First-principles data

When hexagonal La3AuSiS7(10-10) (P6_3, hexagonal) (outermost layer S, subsurface S and La, from the bulk band edges) is calculated with DFT-r2SCAN, the ionization energy is 5.6 eV.